amorphous SiCN:H with a hydrogen content of 39 at.% (simulation cell Si₃₆N₂₂C₂₈H₅₄), reaction Si-H + H2S → Si-SH + H2 of one molecule with one Si-H bond, at one Si–H bond of length 1.49 Å chosen for a low saddle-point energy, with nearest neighbours 1 H, 2 N and 1 C for the attacked atom and 1 Si for the leaving atom by r2SCAN+rVV10 (remark: this method missed its lab check on reaction energies; the glass is a bond-switching model) → reaction energy (relative to the gas-phase molecule and pristine glass, by-product in the gas phase, negative if exothermic) -0.62 eV
Si(100)(2×1) with two F atoms per dimer (one on each Si), etch step (*Si)SnF3 + HF(g) → *SiH + SnF4(g) (HF breaking the last Sn-Si back bond; once the site has reacted with 2 F2; Sn in place of the reacting Si atom), 1.18 nm² surface cell by RPBE//r2SCAN+rVV10 (remark: r2SCAN+rVV10 missed its lab check on barriers) → barrier height ΔE‡ above the adsorbed pre-reaction complex 1.78 eV, transition-state energy relative to the separated reactants 1.78 eV
SiCl₂* -> SiCl* + Cl* on IrSi(011) with Si termination, in the b < a < c setting by harmonic transition-state theory on optB88-vdW//rev-vdW-DF2 (remark: the same calculation in rev-vdW-DF2 missed its lab check on barriers) → log₁₀ of the forward rate constant kf (s⁻¹) at 200 °C 8.9, log₁₀ of the forward rate constant kf (s⁻¹) at 300 °C 9.6, log₁₀ of the forward rate constant kf (s⁻¹) at 400 °C 10.1, log10 of the reverse rate coefficient in s⁻¹ per surface site at 300 °C, for unit coverages of the reacting species 9.4, log10 of the reactive uptake coefficient per gas-surface collision at T = 300 °C 0.0
one Mo adatom on 0.25 ML Cl/Ru(0001) by transition-state theory on r2SCAN+rVV10 (remark: not checked against measurements; the search for paths was incomplete; it has partly or wholly broken a bond of the surface; probably depends on the cell's size; the slab's magnetism may be an artefact; the added element's arrangement is assumed) → hopping rate per path in the easiest direction at 25 °C 1.6e-07 s⁻¹, hopping rate per path in the easiest direction at 100 °C 0.0013 s⁻¹, hopping rate per path in the easiest direction at 250 °C 39 s⁻¹, hopping rate per path in the easiest direction at 400 °C 12000 s⁻¹
clean copper (111) surface, ordered monolayer of the thiol C12H26S (R-SH → RS* + ½ H2, R = dodecyl), molecules packed at 3.64 per nm², 1 to a cell by optB88-vdW on rev-vdW-DF2 geometries (remark: not checked against measurements; noisy by about 0.05 eV) → substrate workfunction (WF) before SAM deposition 5.08 eV
the aqueous conversion of [Hf(NH3)(OH)2(H2O)5]²⁺ (dodecahedral, singlet) to [Hf(NH3)(OH)2(H2O)4]²⁺ (pentagonal bipyramidal, singlet), balanced by liquid water by PBE0-D3(BJ)/SMD//B3LYP-D4 with no outer waters (remark: not checked against measurements) → ΔG°(25 °C) -20.7 kJ mol⁻¹
reaction AlH2(CH3CH(CH3)O)* → AlH(CH3CH(CH3)O)* + H* on Al-terminated γ-TiAl(110) by harmonic transition-state theory on RPBE//rev-vdW-DF2 (remark: the saddle has no imaginary mode on a rigid slab) → log₁₀ of the forward rate constant kf (s⁻¹) at 200 °C 11.4, log₁₀ of the forward rate constant kf (s⁻¹) at 300 °C 11.7, log₁₀ of the forward rate constant kf (s⁻¹) at 400 °C 11.8, log10 of the reverse rate coefficient in s⁻¹ per surface site at 300 °C, for unit coverages of the reacting species 8.5, log10 of the reactive uptake coefficient per gas-surface collision at T = 300 °C 0.0
Si₂₂C₂₂O₃₃H₆₆ model of organosilicate glass (SiCOH) with a methyl-to-silicon ratio of 1, one H2 molecule, guest at the transition state in a single cell's bottleneck, centred 2.13 Å from the closest atom of the undisturbed network, shortest nonbonded contact H···H = 2.26 Å by r2SCAN+rVV10 (remark: the glass is a bond-switching model) → net charge of the molecule from Bader analysis 0.00 e, molecular bond distance d_mol 0.744 angstrom, largest atomic displacement u_max (glass atoms only) 1.92 angstrom, glass deformation energy E_def 0.16 eV
rearranged form of bare β-Si3N4(0001), after replacing 2 N by 3 O at 4.0 places per nm², 1.50 nm² surface cell by r2SCAN+rVV10 (remark: a rebuilt layer, which a real surface needn't reach) → mean atoms-in-molecules (AIM) charge by Bader partitioning for added O with Si coordination number 2 -1.66 e, mean O-Si bond length for added oxygen bonded to 2 Si 1.642 angstrom
monoclinic HfO₂(001)/amorphous SiO₂ stack, O atom (bonded to 1 H at 0.97 Å and 2 Hf at 2.12 to 2.15 Å; bonded to the added H; 0.6 Å into the monoclinic HfO2 from the interface) at an O vacancy with added 2 H (charge +2; 0.9 Å into the monoclinic HfO2 from the interface) in a stack by HSE06 (remark: one small model of the interface) → IAO partial charge on O in the ground state -0.75 e
beta-Ga₂O₃, oxygen-site vacancy (V_{O}), 3-fold Ga-coordinated O site, mean distance 1.87 Å, total magnetic moment 1 μB for q = +1 and 0 μB for q = 0, metastable configuration for q = +1 by HISS (remark: one charge is never the lowest (negative U)) → configuration coordinate displacement ΔQ for the +1/0 transition 3.58 amu^½ Å, maximum ionic displacement between the +1 and 0 charge states 0.27 angstrom
substitutional I at the Mo site 4.1 Å below the Si-terminated Mo₃Si(110) surface by rev-vdW-DF2 (remark: this method missed its lab check on pure metals) → substitution energy of I for Mo (I referenced to gas-phase HI minus ½ H₂, Mo to solid Mo) 4.97 eV
LaAlO₃ with an amorphous structure, reaction La-O + H2O → La-OH + H-O of one molecule with one La-O bond, for a single typical 2.48 Å bond, target La 8-fold coordinated by O, leaving O 4-fold by La at 94°, 98° and 147° to the bond by r2SCAN on r2SCAN+rVV10 geometries (remark: the same calculation in r2SCAN+rVV10 missed its lab check on reaction energies; a learned potential made the glass; other bonds change too; the search is unsure in glasses with a metal; the attacked bond doesn't fully break) → net reaction energy E_rxn (reference: molecule in vacuum and empty glass matrix, negative values favorable) -0.20 eV
wurtzite GaN [P6₃mc, #186], interstitial molybdenum (Moᵢ), ground-state configuration in each charge state by DD-r2SCAN (remark: not checked against measurements) → minimum eigenvalue of the elastic dipole tensor P(q = +3), electron chemical potential at the VBM (positive for a defect that expands the host) 16.1 eV, middle of the three eigenvalues of the elastic dipole P, charge state q = +3, Fermi level pinned at the VBM, P > 0 for expansion 27.9 eV, elastic dipole tensor, max. principal value (q = +3, EF at VBM, > 0 for expansion) 29.5 eV
4H-SiC [P63mc], B on C's site, 4H polytype, quasi-cubic (k) C site, charge -1, no free-carrier scattering, averaged over directions by r2SCAN + T-matrix and Boltzmann transport (remark: this method missed its lab check on dopants that give free carriers; the defect's scattering is probably a little low; the change in the bonds probably reaches beyond the atoms calculated) → defect density threshold for 10% suppression of κph at T = 300 K 1.5e+20 cm^-3
hydroxylated MgO(111), with 13.1 bridging OH per nm², band of the antisymmetric deformation of CH3 bonded to Si (6 modes per cell) at the reacting site after the step O-H* + SiMe3(NMe2) → O-SiMe3* + HNMe2, cell area 0.9 nm² by PBEsol (remark: not checked against measurements; the product may have lower forms; rough, from few k-points) → IR intensity per cell summed over both in-plane directions 4.7 km/mol